At the r2SCAN level, Ba2Ir3CuSn4 (P-4m2) shows an electrons per atom (filled shells, Sn 5s) of 1.5, a band centre from the Fermi level (filled shells, Sn 5s) of -7.66 eV, an electrons per atom (filled shells, Sn 5p) of 2.9 and a band centre from the Fermi level (filled shells, Sn 5p) of -3.07 eV.